DFT results

crystal  case  functional  remark  ¹¹B isotropic HFCC [MHz]  ¹¹B anisotropic hyperfine constant b (A∥ = a + 2b) [MHz]
h-BN  B_{N}-B_{N}, at the measured lattice, charge +1, spin 1/2, about Cs symmetry, nucleus: B with 2 N at 1.44 to 1.45 Å and 1 B at 1.79 Å, 1.79 Å from the atom with the most spin, mean of 2 alike  DFT-HSE06  in a test radical the isotropic part was over 25% off the all-electron value  -8.67  0.61